the reaction Al(CH3)2Cl* → Al(CH3)2* + Cl* on Al-terminated Al3Ti(110) precovered with 10.0 Cl per nm² (1.4 nm² cell) was studied in optB88-vdW//rev-vdW-DF2 (remark: the same calculation in rev-vdW-DF2 missed its lab check on clean surfaces' barriers; the surface itself rearranges; the layer rearranges into a lower form than its reference; an adsorbed state may be short-lived; counts from the reactant's rearranged layer; may include a further rebuilding of the surface; the reactant is unbound in this method, so this means little), where its activation barrier from the adsorbed reactant equals 0.06 eV.
a Si vacancy near the SiO2/Si0.75Ge0.25(110) interface (Si0.75Ge0.25 strained to Si) (6.7 Å from interface 1 on the Si0.75Ge0.25 side, at a site with 2 Ge and 2 Si nearest neighbours) was studied in HISS (remark: one site in one model; the same calculation in HSE06 missed its lab check), where its transition level above valence band of Si0.75Ge0.25 (0/-1) equals 0.74 eV and its transition level above valence band of Si0.75Ge0.25 (-1/-2) equals 1.14 eV.
Within transition-state theory on HSE06-D3(BJ)//r2SCAN+rVV10 with a ωB97M-V cluster correction, the reaction O-Mg(C5H5)* + H2O2 → O-Mg(OOH)* + CpH (co-reactant's ligand exchange; following O-H* + MgCp2 → O-Mg(C5H5)* + CpH; the grafted Mg is bonded to one O and one OH of the surface) on α-cristobalite SiO2(101) surface with 4.9 single silanol groups/nm² (cell area 1.63 nm²) (remark: r2SCAN+rVV10 missed its lab check on barriers; a lower path may exist; the products lie above the transition state) is found to have a log10 of the rate constant of crossing the barrier in s⁻¹ (from the adsorbed state, 400 °C) of 9.3.
Within DLPNO-CCSD(T)/CBS//B3LYP-D4 plus ωB97M-V/SMD solvation, the cleavage of the silicon–bromine bond by aqueous F⁻ on a halogen-etched silicon surface modeled as a Si(SiH3)3–Br cluster (1 additional explicit water molecule(s), etchant 1 mol/L, associative pathway) (remark: this method missed its lab check; rough, as its top isn't a saddle; with so few waters the barrier may be far off) is found to have a Gibbs energy barrier at 25 °C (largest rise from the reactants or any minimum reached first) of 27.9 kJ/mol and a log10 of the Eyring rate per bond in s⁻¹ (25 °C, 1 mol/L of etchant) of 7.9.